We ran r2SCAN on HfNb<sub>3</sub>S<sub>8</sub> (space group #10) and found that its calculated band gap is 0.00 eV.
When InSc<sub>2</sub>BN<sub>4</sub> (space group #8) (-1.5% biaxial strain in the (010) plane) is calculated with r2SCANh, the calculated smallest direct gap is 1.956 eV.
We ran PBEsol on FeRhGe (space group P-62m) and found that its volume is 13.8 Å³ per atom.
When lithium magnesium germanate (space group #12) is calculated with r2SCAN (remark: doubtful), the hole mass (harmonic mean over directions) is 1.248 m_e.
We ran MACE-MPA-0+D3(BJ) (machine-learned potential) on Ga<sub>6</sub>Al<sub>2</sub>NP<sub>7</sub> (space group #6) and found that its formation energy is -0.42 eV per atom.
When Hg<sub>2</sub>ZnCd<sub>3</sub>SSe<sub>5</sub> (space group #156) is calculated with revPBE+D3(BJ), the formation energy is -0.42 eV per atom.
When Na<sub>5</sub>LiS<sub>6</sub> (space group #38) (-2.25% biaxial strain in the (001) plane) is calculated with r2SCAN, the hole mass (harmonic mean over directions) is 0.909 m_e, the energy relative to the unstrained cell is 4.512 meV/atom and the mean in-plane stress, positive in tension is -1.561 GPa.
We ran r2SCAN on InZnSiN3 (space group Cc) and found that its shortest distance from In to its first shell of neighbours is 2.117 Å and its longest distance from In to its first shell of neighbours is 2.186 Å.
We ran PBE on AgCuSn (space group #139) (+1.2% uniaxial strain along [110]) and found that its volume is 19.1 Å³ per atom.
When HfTiZr2S8 (space group C222) is calculated with GFN1-xTB (tight binding), the calculated smallest direct gap is 0.619 eV.
When Zn<sub>3</sub>SeTe<sub>2</sub> (space group #164) is calculated with PBEsol, the formation energy is -0.23 eV per atom.
We ran PET-OMat-S (machine-learned potential) on a two-dimensional structure of copper(II) telluride (+4.5% biaxial strain in its plane) and found that its energy relative to the unstrained cell is 32.28 meV/atom and its mean in-plane stress, positive in tension is 3.041 N/m.